Formula  Symmetry  Functional  C_abs/V of a small sphere in water (400–700 nm) [μm²/μm³]  C_abs/V of a small sphere in water (700–1350 nm) [μm²/μm³]
CaY2Rh2  P4/mbm, #127  r2SCAN  16  6.1
SrBe13  Fm-3c, #226  r2SCAN  17  4.2
Sr2NiRhGa4  Amm2  r2SCAN  27  5.6
TaWMn4  F-43m, #216  r2SCAN  10  3.1
TiTaBi  P4/nmm, #129  r²SCAN+rVV10  13  5.3
CaAg3Al2  Cmmm  r2SCAN  23  4.9
HfCu6Zn5  Cmmm, #65  r2SCAN  13  4.1
BaCu2Sb4  Fddd  r²SCAN+rVV10  12  4.3
Ba2GaAl4Ge3  P-4m2, #115  r2SCAN  12  5.0
Rb2NaZnF6  Fm-3m, #225  r2SCAN  13  6.9
Cu2SnSe2S  Cmc21, #36  r2SCAN  11  4.1
ordered Sr0.5Ca0.5  P4/nmm, #129  r2SCAN  80  6.8
La3ZnO  Cmcm  r²SCAN+rVV10  28  4.3
NiRh2ZnC  P4/mmm, #123  r2SCAN  17  3.7
Zr2ZnN  Cmcm  r2SCAN  16  4.9
LaPd4In3  R-3m, #166  r2SCAN  29  4.0
Ca2AgZn2  C2/c, #15  r2SCAN  31  3.7
Nb2W6Mo3  C2/m, #12  r2SCAN  11  3.9
Y2IrSi  P21/m, #11  r2SCAN  21  6.3
Y5Sc4  I4/mmm  r2SCAN  23  6.3
PdPt8In2  Immm, #71  r2SCAN  15  3.4
LiMg2Ir  Fm-3m, #225  r2SCAN  20  4.3
Zr2CuAl5  Pbam, #55  r2SCAN  12  6.6
NiRh2Zn  I-4m2, #119  r2SCAN  10  2.8
CoSi4  I4/mmm, #139  r2SCAN  12  4.1
PdPt2Bi4  C2/m, #12  r²SCAN+rVV10  17  3.5
ScNiRhPt  Pmmm, #47  r2SCAN  11  4.6
epsilon-Ag3Sn  -  r2SCAN  13  5.2
Sc2NbRh5B2  P4/mbm, #127  r2SCAN  10  4.8
Y4Bi2AsSe  P2/m  r²SCAN+rVV10  11  6.0
CrFe4  Fmmm, #69  r2SCAN  12  4.3
Heusler Fe2TiGa  -  r2SCAN  13  5.0